Simulation summary

[r²SCAN] Cu4CdZnGe2O8 (space group P2/c), (001) surface: surface energy = 0.7 J/m2
[vdW-DF-cx] Bi1 S2 (space group C2/m, No. 12): density = 6.50 g/cm³, energy above competing phases = 3 meV/atom
[HSE] B2 Be1 O4 (space group R-3, No. 148): volume = 7 Å³/atom
[r²SCAN] B2 PdBe(100) (space group Pm-3m, No. 221): surface energy = 1.9 J/m2
[r2SCAN+rVV10] Au2 Cs2 Pd1 (space group Cmce, No. 64): formation energy = -0.3 eV/atom
[the study of a defect (r2SCAN, against HSE06's band edges, with one trapped carrier's self-interaction removed)] Cu2CdSiS4 (space group I-42m), P on S's site: defect's formation energy in mid-gap, under the growth that favours it = 0.73 eV
[r²SCAN] Ta5Ir31Pd4 (space group P-6m2): shear modulus = 182 GPa, Young's modulus = 462 GPa
[r²SCAN] AuTiRuO6 (space group P2/m): density = 7.44 g/cm³, cohesive energy = 4.91 eV/atom, states at Fermi level = 0.267 per eV per atom